Simulation summary

Within DFT-r2SCAN, Cd4HgSe2Te3 (R3m) (+3.6% uniaxial strain along [11-20]) is found to have a V/N of 33.0 Å^3/atom.

Within rev-vdW-DF2, monoclinic Ta₂GaCl₆ (C2/m) (-1.5% biaxial strain in the (001) plane) is found to have a V/N of 22.6 Å^3/atom.